1. Al7Pt in R-3m: revTPSS theoretical Eg 0.00 eV